Simulation summary

Pd2ZrGe (P63/mmc), slab: large by r²SCAN (remark: +0.75 eV and +1.83 eV on other faces) → ΔE(H*) − ΔE(CO*) computed with r2SCAN 1.61 eV